DFT results

tetragonal MgMnAu4 intermetallic (#123) / r²SCAN / mean Bader basin volume (Mg) 5.5 Å³ / mean Bader basin volume (Mn) 11.1 Å³ / mean Bader basin volume (Au) 21.6 Å³
triclinic Sr2CaTi3O9 (strontium calcium titanium oxide) (#1) / r²SCAN / mean Bader basin volume (Sr) 15.2 Å³ / mean Bader basin volume (Ca) 11.8 Å³ / mean Bader basin volume (Ti) 6.7 Å³ / mean Bader basin volume (O) 12.6 Å³
triclinic C6H8O6U (#2) / r²SCAN+rVV10 / mean Bader basin volume (U) 14.8 Å³ / mean Bader basin volume (H) 6.6 Å³ / mean Bader basin volume (C) 7.3 Å³ / mean Bader basin volume (O) 16.5 Å³
monoclinic Sc6SbSe2S3 (#12) / r²SCAN / mean Bader basin volume (Sc) 11.3 Å³ / mean Bader basin volume (Sb) 34.2 Å³ / mean Bader basin volume (Se) 29.5 Å³ / mean Bader basin volume (S) 25.5 Å³